platinum dialuminide (Fm-3m, no. 225), fluorite-type structure, under a constant hydrostatic pressure of 4 GPa, in shear on (001) along [110], other stresses relaxed, stress and strain counted from the hydrostatic state | r2SCAN meta-GGA (remark: not checked against measurements; approximate; only a few wavevectors were tested) | true stress at the first instability (by a soft phonon) 4.56 GPa | engineering shear strain at the first instability 9.5 %